First-principles data

α-Ga2O3 (R-3c) with Sb on 3.12% of the Ga sites (1.3×10²¹ cm⁻³), periodic array of neutral dopants, at the undoped r2SCAN lattice, no spin-orbit coupling / DFT-r2SCAN (remark: not checked against measurements; the conduction band edge is ill-defined) / shift on doping of the lowest level into which the conduction band edge splits -1.177 eV / spectral weight of the lowest level into which the conduction band edge splits 35 % / shift on doping of the second-lowest level into which the conduction band edge splits 0.423 eV / spectral weight of the second-lowest level into which the conduction band edge splits 64 %
the third transition state in the aqueous cleavage of the Si-Ge bond of Si(GeH3)(OH)F-GeH3 (a cluster model of SiGe) by HF, 3 further explicit waters, etchant at 1 mol/L, associative path; at this point: 2 H transfers / B3LYP-D4/C-PCM / Si-Ge distance (bond to the leaving group) 4.270 Å / magnitude of the imaginary frequency 658 cm-1
adsorbate-free W(110), surface W atom (bonded to 10 W, and to 2 Cl of the adsorbate; 0.1 Å above the adsorbate-free surface's top heavy atom) beside reacted PCl3 (split into P (on W) and 3 × Cl (on W)), coverage 0.88 per nm² / r2SCAN+rVV10 (remark: other products may be lower) / shortest bond length W-W 2.74 Å / longest bond length W-W 3.16 Å / bond length W-Cl (to the adsorbate) 2.60 Å
amorphous 1:3:2 indium-gallium-zinc oxide, Ga atom (bonded to 4 O at 1.80 to 1.93 Å), defect-free, quenched sample 6 / LAK on r2SCAN geometries (remark: such values missed their lab check; a learned potential made the glass) / quadrupole coupling C_Q of ⁷¹Ga -20.1 MHz
MgO, B–B defect pair (BMg–BMg), charge +1, spin 1/2, about C2 symmetry, nucleus: Mg with 6 O at 2.00 to 2.15 Å and 1 B at 2.43 Å, 2.43 Å from the atom with the most spin, mean of 2 alike / DFT-HSE06 (remark: this charge is never the stable one) / quadrupole coupling eQVzz/h of ²⁵Mg -5.52 MHz / field-gradient asymmetry η 0.06 / net spin on the atom (in its Voronoi cell) 0.002 electrons
a-InZnO (In:Zn = 1:2), Zn atom (bonded to 4 O at 1.92 to 2.19 Å), defect-free, quenched sample 6 / r2SCAN with semicore states (remark: such values missed their lab check; a learned potential made the glass) / quadrupole coupling C_Q of ⁶⁷Zn -23.2 MHz
isolated S adatom on the clean (001) surface of tetragonal β-Mo2N-type W2N / r2SCAN+rVV10 (remark: not checked against measurements; the slab's magnetism may be an artefact; the surface is metastable, as it has a lower form) / adsorption energy from the free atom (negative if bound) -6.223 eV
hydroxylated α-Al2O3(0001) surface with 15.3 bridging OH groups per nm², N atom (in C4H12N2Sb; bonded to 2 C and Sb; accepting an H bond from O; one of 2 alike) of the adsorbed product of the step O-H* + Sb(NMe2)3 → O-Sb(NMe2)2* + HNMe2, coverage 0.73 per nm² / r2SCAN+rVV10 (remark: the product may have lower forms) / bond length N-C 1.45 Å / bond length N-Sb 2.09 Å / hydrogen-bond length from H to its acceptor (accepted from O) 1.84 Å / height above the adsorbate-free surface's top heavy atom 2.5 Å